Computed values

Crystal	Symmetry	Theory	net magnetization [Bohr magnetons per atom]
tetragonal Y4Se5	#87	r2SCAN	0.00
cubic ScPd3H	#221	r2SCAN	0.00